First-principles data

Task: estimate the rev-vdW-DF2//r2SCAN+rVV10 result for the etch step (*Ge)2GeF2 + HCl(g) → (*Ge)GeClF2 + *GeH (HCl breaking the Ge-Ge back bond; once the site has reacted with 1 F2) on (111) surface of germanium with one F atop every top-layer Ge atom (surface unit cell of 1.25 nm²) (remark: not checked against measurements; an adsorbed atom starts beneath the surface).
Answer: energy of adsorption before the reaction step (negative if bound) -0.20 eV and E_rxn at the lowest-energy site found, separated reactants → product -0.04 eV

Task: estimate the binary-encounter-Bethe (BEB) theory on G0W0 levels//ωB97X-D3(BJ) result for gaseous Mo(CO)(NO) (name: carbonyl(nitrosyl)molybdenum) (remark: not checked against measurements; a ground state's spin is unsure).
Answer: total electron impact ionisation cross-section at 8 eV 0.205 Å², total electron impact ionisation cross-section at 10 eV 1.25 Å², total electron impact ionisation cross-section at 12 eV 2.37 Å², total electron impact ionisation cross-section at 15 eV 3.80 Å², total electron impact ionisation cross-section at 20 eV 6.48 Å² and total electron impact ionisation cross-section at 30 eV 10.1 Å²

Q: What does RPBE give for S diffusion along the coincidence interface of Cu(111) with Ru(0001) (matched at 13:12 surface cells, rotated by 16.1°, Ru strained by -2.7% and -2.7%) (remark: the same calculation in r2SCAN missed its lab check; an idealized interface)?
A: The vacancy-mediated migration barrier of substitutional S on Cu sites along [-101], as an S–vacancy pair is 1.05 eV, the vacancy-mediated migration barrier of substitutional S on Cu sites along [1-21], as an S–vacancy pair is 1.05 eV, the E_m^[-101] (S interstitial/interstitialcy) is 0.94 eV and the E_m^[1-21] (S interstitial/interstitialcy) is 0.94 eV.

Q: What does HSE06 on r2SCAN geometries give for diamond:N (Fd-3m host, 3.12% N occupancy of the C sites, 5.5×10²¹ dopants per cm³) (neutral impurities periodically arranged on sites of 3m symmetry, undoped crystal's r2SCAN cell dimensions, no spin-orbit interaction) (remark: not checked against measurements)?
A: The calculated band gap E_g of the undoped host is 5.296 eV and the calculated gap between occupied and unoccupied bands of the doped supercell at the sampled k-points is 1.716 eV.

Q: What does ωB97M-V/SMD//B3LYP-D4 give for the aqueous reaction H14F2Si10 (SMILES F[Si]1(F)[SiH]2[SiH2][SiH]3[SiH2][SiH]([SiH2]2)[SiH2][SiH]1[SiH2]3) + S(O)2(OH)(OOH) → H14F2OSi10 (SMILES F[Si]1(F)O[SiH]2[SiH2][SiH]3[SiH2][SiH]([SiH2]2)[SiH2][SiH]1[SiH2]3) + H2SO4 (purely implicit solvation in pure water, undissociated molecules at 1 M) (remark: checked against only a few measurements)?
A: The Δ_rG(25 °C) is -541.2 kJ mol⁻¹ and the electronic energy of reaction is -547.1 kJ mol⁻¹.

Q: What does r2SCAN+rVV10 give for the etch step (*O)Si(OH)3 + H2O(g) + NH3(g) → *OH + NH3(g) + Si(OH)4(g) (H2O breaking the last Si-O back bond, with NH3 as the proton's relay; once the site has reacted with 2 H2O) on a-SiO2 (4.1 OH/nm²) (Si site, reactant r(Si-O) = 1.60, 1.61, 1.63, 1.64 Å, rupture of the 1.63 Å bond, A_cell = 1.45 nm²) (remark: one patch of a glass that a learned potential made; one site of one small amorphous model; the reference surface relaxed to a lower form; the surface is metastable, as it has a lower form)?
A: The d(O–H) of the new bond in the product is 0.96 angstrom.

Task: estimate the r2SCAN molecular dynamics result for one impact of a neutral 25 eV He atom on bare W(100) surface (normally incident, aimed 1.86 Å from one top-layer W atom and 1.99 Å from another, substrate temperature 0 K, depths relative to the highest substrate atom, negative above it) (remark: one trajectory, not a mean).
Answer: projectile depth after 12.4 fs 0.89 angstrom, projectile depth after 14.9 fs 1.31 angstrom, projectile depth after 28.4 fs 3.91 angstrom, projectile depth after 50.9 fs 4.13 angstrom, projectile depth after 125.9 fs 6.77 angstrom and projectile depth after 276.3 fs 5.84 angstrom

Q: What does r2SCAN molecular dynamics give for one impact of a neutral 25 eV F atom on MoS2 in the monolayer limit (normal incidence, aim line 1.44 Å off one topmost S and 1.89 Å off a second topmost S, 0 K, frame of greatest force on the projectile) (remark: one trajectory, not a mean)?
A: The force felt by the impacting particle is 12.1 eV/Å, the instantaneous distance of the projectile from the nearest molybdenum atom is 1.72 angstrom, the projectile depth coordinate measured from the host's highest atom (positive into the solid) is 0.85 angstrom and the projectile kinetic energy is 17.26 eV.

Q: What does RPBE//r2SCAN+rVV10 give for the etch step Cl(g) → Cl (on its neighbour Si), with the surface's Ge-Si parted (the first reaction of Cl• near the Ge-Si dimer bond of (*Si)2(*SiCl)GeCl) on Si0.5Ge0.5(100)-(2×1), with one Cl on each dimer atom (near the site: one Si atom starts bonded to Cl at 2.04, Ge at 2.38, Ge at 2.39, Ge at 2.46 Å, 1.22 nm² cell) (remark: not checked against measurements; a structure isn't fully relaxed; its electronic state is in doubt; one random arrangement of the alloy; without the halogen atom's spin-orbit coupling)?
A: The ΔE_rxn (separated reactants → product) is -1.13 eV.

Task: estimate the r2SCAN result for O-vacancy defect near the interface of an amorphous La2O3 film on amorphous SiO2 (at a depth of 5.8 Å in amorphous La2O3 from interface 2, 3-fold coordinated by La) (remark: one site in one model; shallow levels aren't counted; a lower structure may be missing).
Answer: stable defect charge at E_F − E_V = 0, with E_V that of a-La2O3 2 e and charge state of lowest formation energy at the conduction band minimum of amorphous La2O3 1 e

Task: estimate the HSE06-D3(BJ)//r2SCAN+rVV10 result for the etch step HCl(g) → Cl (on 1 Ga) + H (on 1 O) (HCl splitting its H-Cl bond, starting over Ga and O) on fluorinated β-Ga2O3(010) with 2.9 terminal F and 8.7 μ-F per nm² (1.37 nm² supercell) (remark: not checked against measurements; the surface is metastable, as it has a lower form).
Answer: energy change on adsorption of the intact reactant (negative if bound) -0.62 eV, ΔE (separated reactants → product) -0.64 eV and ΔE of the same dissociation, separated reactants to lowest-energy product found, bonding not necessarily as in the equation -1.03 eV

Q: What does PBEsol on r2SCAN geometries give for an extra Be atom in amorphous Ni50Zr50 (relaxed from the largest voids, mean over sites) (remark: not checked against measurements; a learned potential made the glass; other atoms move most in some hops)?
A: The E_sol at the saddle point of the easiest hop, referenced to bulk Be is 0.55 eV.

Q: What does optB88-vdW//rev-vdW-DF2 give for IrCl(CO)3 on CO-precovered Ir(111) (5.8 CO/nm²) (1.03 nm² surface supercell) (remark: the same calculation in rev-vdW-DF2 missed its lab check on clean surfaces; the layer rearranges into a higher form than its reference, and a lower one may exist; it may split as it lands)?
A: The E_ads − E_ads(clean surface), positive if weaker is 0.85 eV.

Q: What does RPBE//r2SCAN+rVV10 give for the reaction TiH* + F* + SiH4(g) → TiH2* + SiH3F(g) at a top Ti atom (originally bonded to 4 O and 2 F) on fluorinated anatase TiO2(101) at 10.3 F/nm² (surface unit cell of 1.16 nm²) (remark: not checked against measurements; a state may be metastable)?
A: The reaction energy for uptake of the ligand is 0.54 eV.

Task: estimate the r2SCAN+rVV10 result for a surface Al atom (bonded to 9 Al, and to Si of the adsorbate; 0.1 Å above the adsorbate-free surface's top heavy atom; one of 2 alike) beside the adsorbed product of the step SiH3* → SiH2* + H* (earlier: SiH4 dissociates at its bond to H) on pristine Al(111) (at a coverage of 0.91/nm²) (remark: the product may have lower forms).
Answer: minimum Al–Al bond length 2.72 angstrom, longest Al–Al bond length 2.99 angstrom and interatomic distance of the Al-Si bond (substrate to adsorbate) 2.46 angstrom

Q: What does PBEsol on HSE06 geometries give for a nearest-neighbor Be_{B}–v_{N} pair in c-BN (charge -1, spin 1/2, about Cs symmetry, nucleus: N with 3 B at 1.52 to 1.53 Å and 1 Be at 1.70 Å, 4.06 Å from the atom with the most spin)?
A: The a_iso(¹⁴N) is 2.95 MHz, the axial part b of the ¹⁴N hyperfine interaction (A∥ = a_iso + 2b) is 0.77 MHz, the ¹⁴N quadrupole coupling constant e²qQ/h is -1.74 MHz and the N↑ − N↓ in the atom's Voronoi cell is 0.012 electrons.

Task: estimate the r2SCAN+rVV10 result for the reaction Si-CH3 + HBr → Si-Br + CH4 of one molecule with one Si-CH3 bond in OSG network (SiCOH) of composition Si22C22O33H66 with as many CH3 groups as silicon atoms (after reaction at one Si–C bond (1.85 Å) chosen for its low-lying transition state, where the attacked Si had 2 O and 2 C neighbors and the leaving C had 3 H and 1 Si, at 111°, 111° and 113° to the bond) (remark: the glass is a bond-switching model).
Answer: Si(attacked)–Br(molecule) distance 2.22 angstrom

Task: estimate the HSE06 ΔSCF on r2SCAN geometries result for an In atom (neighbours O at 2.09, 2.14, 2.19 and 2.30 Å; H at 1.75 Å; nearest metal Zn at 3.22 Å; 1.75 Å from the defect) at an O vacancy holding two H (charge 0; as two H on metals; the missing O was bonded to 3 In; nearest metals In at 2.0 Å, In at 2.3 Å, In at 2.5 Å, Zn at 2.9 Å and In at 3.4 Å) in a-In-Zn-O (cation ratio In:Zn = 5:1) (remark: not checked against measurements; a learned potential made the glass).
Answer: XPS chemical shift ΔE_b of the In 3d level relative to its mean in the defect-free film 0.14 eV

Q: What does r2SCAN give for Ga migration by the vacancy mechanism in RuSi (space group Pm-3m) (on Si's site, paired with a vacancy of Si)?
A: The QTAIM (Bader) net atomic charge of Ga at the saddle point is 0.58 e, the m_Ga at the TS is 0 μB, the saddle-point relaxation volume is 2.0 Å3 and the minimum Ga-Ru distance at the transition state is 2.29 angstrom.

Q: What does RPBE at r2SCAN's lattice give for a nearest-neighbor Si_{Hf}–O_{i} pair in polar orthorhombic HfO2 (space group No. 29) (charge -2, at a 3-fold site of O, C1 symmetry, local vibrational mode: the 2nd highest of 3 found about its light atoms, mostly of atoms other than the defect's Si and O) (remark: its lab check passed, but had no case like this; may lie within the host's longitudinal optical band)?
A: The vibrational frequency in the harmonic approximation is 819 cm⁻¹.

Q: What does HISS give for v_{Y} in bixbyite Y2O3 (6-coordinate Y site, mean Y–O bond length 2.28 Å, spin-only moments 0 μB (charge -1) and 1 μB (charge -2), charge -1 in a higher-lying local minimum) (remark: one charge is never the lowest (negative U); a lower electronic state was found; one charge would lose its carrier to a band; such values missed their lab check)?
A: The emission bandwidth at 0 K for electron capture by a center of charge -1 is 0.64 eV.

Task: estimate the HISS result for a nearest-neighbor Sn_{Si}–Cu_{i} pair in diamond cubic Si (spin-polarized, total moment 0 μB at charge state +1 and 1 μB at charge state 0) (remark: depends on the cell's size; from an extrapolated curve; such barriers missed their lab check, and real ones can be far lower).
Answer: electron capture barrier E_b (classical, CCD, initial charge state q = +1) 0.17 eV

Q: What does r2SCAN+rVV10 give for the reaction PH3(g) → PH2* + H* (dissociative adsorption; PH2 goes to the In atom and H to the Sb atom) at two bonded surface atoms (bare In and bare Sb) on InSb(110) clean surface (surface cell area 1.80 nm²) (remark: not checked against measurements)?
A: The energy of adsorption before reaction, with negative values for bound states is -0.66 eV and the reaction energy ΔE, separated reactants → product is -0.22 eV.

Q: What does r2SCAN ΔSCF give for an O atom (bonded to 4 Zr at 2.07 to 2.43 Å; 3.7 Å into the amorphous ZrO2 from the electrode's outer plane) in a stack of Pt(111)/a-ZrO2/Pt(111) (remark: atoms' shifts narrowly missed their lab check; one small model of the interface; the oxide's binding energies are probably too high)?
A: The O 1s BE (vs. E_F, calibrated to one measured line) is 530.05 eV.